DFT results

r²SCAN+rVV10 run on amorphous HfO2 surface with an OH density of 6.7 nm⁻², tetrakis(dimethylamido)hafnium adsorbed on a full inhibitor layer of dichlorodimethylsilane (bound by SiMe2Cl2 + H* → SiC2H6Cl* + HCl; 3.3 per nm²), less one molecule per cell,, 1.19 nm² cell (remark: one patch of a glass that a learned potential made) finished: shortest distance from the molecule's H to the surface's H = 2.10 Å, height of the precursor's Hf above the undisturbed layer's top heavy atom = 1.8 Å, net Bader charge of the adsorbed molecule = 0.01 e